Calculated properties

Compound & Space group & Functional & Result \\
\hline
PtZr & #221 & r2SCAN & mean Bader atomic volume of zirconium 13.3 Å3; mean Bader atomic volume of platinum 24.0 Å3 \\
BrMgSbSe$_2$ & #12 & r2SCAN+rVV10 & mean Bader atomic volume of magnesium 6.0 Å3; mean Bader atomic volume of antimony 24.2 Å3; mean Bader atomic volume of selenium 31.1 Å3; mean Bader atomic volume of bromine 36.9 Å3 \\
V3Mo7 & C2/m & r2SCAN & mean Bader atomic volume of vanadium 10.7 Å3; mean Bader atomic volume of molybdenum 16.6 Å3 \\
As$_4$Ir$_3$La$_2$Mg & #115 & r2SCAN & mean Bader atomic volume of lanthanum 21.2 Å3; mean Bader atomic volume of magnesium 5.8 Å3; mean Bader atomic volume of iridium 22.4 Å3; mean Bader atomic volume of arsenic 19.8 Å3 \\
elpasolite BiF$_6$NaRb$_2$ & - & r2SCAN & mean Bader atomic volume of rubidium 26.8 Å3; mean Bader atomic volume of sodium 7.6 Å3; mean Bader atomic volume of bismuth 16.7 Å3; mean Bader atomic volume of fluorine 17.2 Å3 \\
Ni$_2$RhSr & #166 & r2SCAN & mean Bader atomic volume of strontium 20.1 Å3; mean Bader atomic volume of nickel 16.4 Å3; mean Bader atomic volume of rhodium 24.1 Å3 \\
GeO$_6$RaTe & #188 & r2SCAN & mean Bader atomic volume of radium 30.1 Å3; mean Bader atomic volume of germanium 6.2 Å3; mean Bader atomic volume of tellurium 8.7 Å3; mean Bader atomic volume of oxygen 15.2 Å3 \\
Cr$_2$O$_6$Re & #136 & r2SCAN+U & mean Bader atomic volume of chromium 7.6 Å3; mean Bader atomic volume of rhenium 9.4 Å3; mean Bader atomic volume of oxygen 11.3 Å3 \\